First-principles data

Q: What does r2SCAN+SOC give for Li substituting for Cu (site 2 of 2) in PtCu3 in I4/mmm (1 in 24) (remark: doubtful: it includes the strain energy of another functional's geometry)?
A: The substitution energy is -0.50 eV.

Q: What does HSE06 give for Lu substituting for Sr in SrCuO2 in Cmcm (1 in 8) (remark: doubtful: the cells may differ in a second way, such as a distortion that only some of them made, so their differences needn't come from the stated change)?
A: The substitution energy is -1.61 eV.

Q: What does SG4 give for Ge substituting for As (next to 1 Ga and 3 In) in In5GaN4As2 in P1 (1 in 4) (remark: doubtful: it includes the strain energy of another functional's geometry)?
A: The substitution energy is 0.71 eV.

Q: What does r2SCAN+rVV10 give for the Sr_La defect in lanthanum orthoantimonate (LaSbO4) in C2/c, monoclinic (sublattice concentration 1/8)?
A: The substitution energy is 4.19 eV.

Task: estimate the HSE06 result for the Bi_Ge defect (site 1 of 2) in YGe2NbO8 in I-4m2, tetragonal (sublattice concentration 1/6) (remark: doubtful: it includes the strain energy of another functional's geometry).
Answer: substitution energy 5.03 eV

Task: estimate the PET-OMat-S (machine-learned potential) result for the Pb_V defect in A15 V3Ir (sublattice concentration 1/24).
Answer: substitution energy 3.10 eV

Task: estimate the HSE06 result for Hf substituting for Zr (site 1 of 2) in Zr4C2TeSe in P-6m2 (1 in 16).
Answer: substitution energy 0.20 eV

Task: estimate the HSE06 result for the S_Se defect in Sn3SeTe2 in P-3m1, trigonal (sublattice concentration 1/4) (remark: doubtful: it includes the strain energy of another functional's geometry).
Answer: substitution energy 0.11 eV

Q: What does PET-OMAD-S (machine-learned potential) give for Mo substituting for Nb (site 3 of 5) in Nb14VSn in P4/mmm (1 in 28)?
A: The substitution energy is -0.18 eV.

Task: estimate the PBEsol result for the Nb_Ti defect in TbTi2Ga4 in I4/mmm, tetragonal (sublattice concentration 1/8).
Answer: substitution energy 0.19 eV

Task: estimate the PBEsol+D3 result for the Ge_Ga defect (site 6 of 6) in Ga6AlP2As5 in Cm, monoclinic (sublattice concentration 1/12) (remark: doubtful: it includes the strain energy of another functional's geometry).
Answer: substitution energy 1.25 eV

Task: estimate the HSE06 result for the Ge_P defect in MgHgSn2P4 in I-4, tetragonal (sublattice concentration 1/16).
Answer: substitution energy 1.54 eV

Q: What does r2SCAN give for the Sb_Si defect in BaUSi2O8 in Cmcm, orthorhombic (sublattice concentration 1/4)?
A: The substitution energy is 6.53 eV.

Q: What does r2SCAN give for the Pt_Zn defect in zinc telluride (ZnTe) in P6422, hexagonal (sublattice concentration 1/12) (remark: doubtful)?
A: The substitution energy is 1.29 eV.

Task: estimate the PBEsol result for Pt substituting for Sn in Ca2SnO4 in Pbam (1 in 4).
Answer: substitution energy 3.51 eV

Q: What does PBEsol give for the La_Y defect in YAl6 in P4/nbm, tetragonal (sublattice concentration 1/4)?
A: The substitution energy is -0.13 eV.

Q: What does MACE-MPA-0 (machine-learned potential) give for the Bi_P defect in EuAgP in P63/mmc, hexagonal (sublattice concentration 1/8)?
A: The substitution energy is 1.09 eV.

Task: estimate the N12 result for the Cd_Ga defect in Ta5GaSi2 in Fmmm, orthorhombic (sublattice concentration 1/4) (remark: doubtful: it includes the strain energy of another functional's geometry).
Answer: substitution energy 2.35 eV

Task: estimate the HSE06 result for the Ge_Si defect in Ti6GaSi in P-6m2, hexagonal (sublattice concentration 1/6).
Answer: substitution energy 0.18 eV

Task: estimate the SevenNet-l3i5 (machine-learned potential) result for Cu substituting for Fe (next to 4 Al and 10 Fe) in Fe3Al in P4/mmm (1 in 24).
Answer: substitution energy 0.02 eV

Q: What does r2SCAN give for the Sn_Al defect (site 2 of 3) in MoAl5 in P6322, hexagonal (sublattice concentration 1/30)?
A: The substitution energy is 1.29 eV.

Q: What does r2SCAN give for the Cu_Mg defect (6-fold site) in majindeite (Mg2Mo3O8) (sublattice concentration 1/4) (remark: doubtful: a label or description may not fit the structure that was computed)?
A: The substitution energy is 5.28 eV.

Q: What does PET-MAD-S 1.6 (machine-learned potential) give for the Hg_Ga defect in BaRh2GaAs in I4mm, tetragonal (sublattice concentration 1/5)?
A: The substitution energy is 1.30 eV.

Task: estimate the r2SCAN+rVV10 result for the Li_Si defect (site 1 of 3) in 6H-silicon carbide in P63mc, hexagonal (sublattice concentration 1/24).
Answer: substitution energy 5.37 eV